DFT results

atomic H adsorbed on amorphous Al2O3 with 7.2 F per nm², surface coverage 0.90 /nm² / ωB97M-V//r2SCAN+rVV10 (remark: not checked against measurements; one small patch, and a learned potential made the glass; the surface is metastable, as it has a lower form) / ΔE<sub>ads</sub> (negative means binding): -0.55 eV / E<sub>ads</sub> (vs. ½ H<sub>2</sub>): 1.81 eV
SiMe3(OH) adsorbed on hydroxylated monoclinic ZrO2(-111), with 4.5 bridging OH per nm², coverage 0.75 per nm², intact / rev-vdW-DF2//r2SCAN+rVV10 (remark: not checked against measurements; at best metastable, as a reacted form is lower in r2SCAN+rVV10; a bond of the surface opens) / ΔE<sub>ads</sub> (negative means binding): -1.28 eV
AlMe3 adsorbed on aminated monoclinic HfO2(001), with 3.8 bridging NH2 and 3.8 bridging OH per nm², molecular adsorption, coverage 0.95 nm⁻² / RPA+rSE@PBEsol//r2SCAN+rVV10 (remark: not checked against measurements; counts from the monomer, though the vapour can be largely dimers; the surface is metastable, as it has a lower form) / ΔE<sub>ads</sub> (negative means binding): -1.54 eV
CHF<sub>3</sub> on NH<sub>2</sub>/NH-covered amorphous Si<sub>3</sub>N<sub>4</sub> (4.3 and 4.3 per nm², respectively), molecular adsorption, coverage 0.86 nm⁻² / ωB97M-V//r2SCAN+rVV10 (remark: not checked against measurements; one small patch, and a learned potential made the glass; the surface is metastable, as it has a lower form) / ΔE<sub>ads</sub> (negative means binding): -0.59 eV
BMe3 adsorbed on bare Cu(111), molecular adsorption, coverage 1.14 nm⁻² / rev-vdW-DF2 (remark: the same calculation in r2SCAN+rVV10 missed its lab check) / ΔE<sub>ads</sub> (negative means binding): -0.35 eV
adsorbed RuCl4 on Ru(0001) / RPBE//rev-vdW-DF2 (remark: the same calculation in rev-vdW-DF2 missed its lab check) / binding energy to the surface (negative if bound): -3.91 eV / E<sub>form</sub> (ref. Ru(s), HCl(g), H<sub>2</sub>(g)): -2.18 eV
H<sub>2</sub>O/r-TiO<sub>2</sub>(110) (clean), molecular adsorption, coverage 0.87 nm⁻² / RPA@PBEsol//r2SCAN+rVV10 (remark: depends on the slab's thickness) / ΔE<sub>ads</sub> (negative means binding): -0.94 eV
SiHMe3 adsorbed on α-cristobalite SiO2(101) with 4.9 single silanols per nm², molecular adsorption, coverage 0.61 nm⁻² / HSE06-D3//r2SCAN+rVV10 (remark: the same calculation in r2SCAN+rVV10 missed its lab check) / ΔE<sub>ads</sub> (negative means binding): -0.49 eV